1. Gd7Sc8OsO16 (R3m): r²SCAN shear modulus 52 GPa, E-modulus 137 GPa
2. (010)-oriented orthorhombic Cu₂GeSe₃ surface: the study of adsorption in BEEF-vdW (on RPBE's structures) BEEF-vdW ensemble spread of the H* binding energy 0.24 eV
3. (110)-oriented chalcopyrite AgGaTe₂ surface: the study of adsorption in HSE06 (starting from r2SCAN's structures) (remark: at this coverage) HSE06 adsorption energy of H 0.84 eV
4. CsInP2S7 (C2): HSE06 calculated energy gap 3.24 eV